First-principles data

DFT (r2SCAN) gives TiAl3 (space group I4/mmm) a single-crystal elastic constant C11 of 220 GPa, a single-crystal elastic constant C12 of 80.4 GPa, a single-crystal elastic constant C13 of 52.4 GPa, a single-crystal elastic constant C33 of 231 GPa, a single-crystal elastic constant C44 of 99.5 GPa and a single-crystal elastic constant C66 of 128 GPa.

hybrid DFT (HSE06) gives Pu2Ti2O7 (space group C2/m) a computed direct gap Eg^dir of 3.04 eV.